First-principles data

When a substrate-free layer, 4.02 nm thick, parallel to the (100) plane of titanium nitride TiN in Fm-3m (19 atomic layers, 300 K, current along [011]) is calculated with DFT (r2SCAN) (remark: not checked against measurements), the ballistic conductance per unit width is 62.9 G₀/nm, the Sharvin conductance per unit area is 1.21 ×10¹⁵ S/m², the area-normalized ballistic conductance relative to bulk is 0.964 and the (σ/τ)/(σ/τ)_bulk at equal constant τ is 0.920.